First-principles data

- WMoO6 [Amm2], Nb on W's site, in the growth that favours it most: r²SCAN with HSE06 band edges formation energy with Fermi level at valence band top (charge -1) 2.49 eV
- intermetallic Dy5Au2Bi [#140], Mössbauer hyperfine parameters of 197Au: DFT (r2SCAN) quadrupole splitting (Au) -1.97 mm/s, field gradient Vzz (Au) -17.4 ×10²¹ V/m², field gradient's asymmetry (Au) 0.65
- lutetium bismuth oxide LuBiO3 [#62], lead atom occupying a bismuth lattice site, under the most favorable growth conditions for the defect: r²SCAN with HSE06 band edges formation energy with Fermi level in mid gap -0.23 eV
- Ge(SeO3)2 [#205], manganese atom occupying a germanium lattice site, under the most favorable growth conditions for the defect: r²SCAN with HSE06 band edges (remark: further charges may be stable) formation energy with Fermi level at valence band top (charge +3) 0.47 eV, formation energy with Fermi level at valence band top (charge +1) 0.22 eV, formation energy with Fermi level at valence band top (charge 0) 0.12 eV